crystal  case  functional  remark  result
a 4-atom Ta cluster on Ru(0001)  lowest form found, unreacted with the surface  RPBE  the same calculation in r2SCAN+rVV10 missed its lab check  energy gain per atom on clustering of isolated adatoms (positive if clustering is favourable) -0.12 eV; single-atom removal energy, referenced to an isolated adatom on the surface -0.24 eV; E<sub>f</sub>/atom, referenced to the bulk metal 0.38 eV; E<sub>bind</sub> per atom, free-atom reference (positive = stable) 7.09 eV; binding energy relative to separate adsorbed clusters of 2 and 2 atoms (positive if bound) -0.12 eV
m-HfO<sub>2</sub>(-111)-supported Mn_3 cluster (bare support)  most stable structure located, not reacted with the substrate  r2SCAN+rVV10  this method missed its lab check; rests on an intact structure that is metastable against reacting with the surface  energy gain per atom on clustering of isolated adatoms (positive if clustering is favourable) 0.42 eV; single-atom removal energy, referenced to an isolated adatom on the surface 0.66 eV
a 2-atom Pt cluster on TiN(111), with a full layer of O in the places of the next N  lowest form found, unreacted with the surface  r2SCAN+rVV10  this method missed its lab check; rests on an intact structure that is metastable against reacting with the surface; an idealized termination  energy gain per atom on clustering of isolated adatoms (positive if clustering is favourable) 0.81 eV; single-atom removal energy, referenced to an isolated adatom on the surface 1.63 eV; E<sub>f</sub>/atom, referenced to the bulk metal 3.50 eV; E<sub>bind</sub> per atom, free-atom reference (positive = stable) 2.61 eV
Rh_n cluster (n = 6) on silylated α-cristobalite SiO<sub>2</sub>(101) (OSiMe3 coverage 2.4 nm⁻², OH coverage 2.4 nm⁻²)  most stable structure located, not reacted with the substrate  HSE06+D3(BJ)//r2SCAN+rVV10  the same calculation in r2SCAN+rVV10 missed its lab check; an atom lies within the surface; may include a change of the surface itself; includes the cost of raising sunken adatoms to the surface; rests on an intact structure that is metastable against reacting with the surface  energy gain per atom on clustering of isolated adatoms (positive if clustering is favourable) 1.20 eV
a 3-atom Cu cluster on Si(100)-(2×1), with one NH2 and one H on each dimer, and every NH2 on the same side of the row  lowest form found, unreacted with the surface  rev-vdW-DF2  the same calculation in r2SCAN+rVV10 missed its lab check; an atom lies within the surface; may include a change of the surface itself; includes the cost of raising sunken adatoms to the surface; rests on an intact structure that is metastable against reacting with the surface; the flat form may be barely stable, or a saddle  energy gain per atom on clustering of isolated adatoms (positive if clustering is favourable) 0.67 eV; single-atom removal energy, referenced to an isolated adatom on the surface 0.98 eV
Cu4 on F-terminated α-Al<sub>2</sub>O<sub>3</sub>(0001) (bridging F density 15.3 nm⁻²)  most stable structure located, not reacted with the substrate  PBEsol  the same calculation in r2SCAN+rVV10 missed its lab check  energy gain per atom on clustering of isolated adatoms (positive if clustering is favourable) 1.80 eV; single-atom removal energy, referenced to an isolated adatom on the surface 2.87 eV; E<sub>f</sub>/atom, referenced to the bulk metal 2.26 eV; E<sub>bind</sub> per atom, free-atom reference (positive = stable) 1.81 eV; binding energy relative to separate adsorbed clusters of 2 and 2 atoms (positive if bound) 2.07 eV
4-atom rhodium nucleus on the clean MgO(100) surface  most stable structure located, not reacted with the substrate  HSE06+D3(BJ)//r2SCAN+rVV10  the same calculation in r2SCAN+rVV10 missed its lab check  energy gain per atom on clustering of isolated adatoms (positive if clustering is favourable) 1.27 eV; E<sub>bind</sub> per atom, free-atom reference (positive = stable) 2.73 eV; binding energy relative to separate adsorbed clusters of 2 and 2 atoms (positive if bound) 2.50 eV
a 6-atom Rh cluster on graphene  lowest form found, unreacted with the surface  r2SCAN+rVV10  this method missed its lab check  energy gain per atom on clustering of isolated adatoms (positive if clustering is favourable) 1.86 eV; single-atom removal energy, referenced to an isolated adatom on the surface 2.79 eV; E<sub>f</sub>/atom, referenced to the bulk metal 2.53 eV; E<sub>bind</sub> per atom, free-atom reference (positive = stable) 3.26 eV; binding energy relative to separate adsorbed clusters of 4 and 2 atoms (positive if bound) 3.68 eV; binding energy relative to separate adsorbed clusters of 3 and 3 atoms (positive if bound) 4.45 eV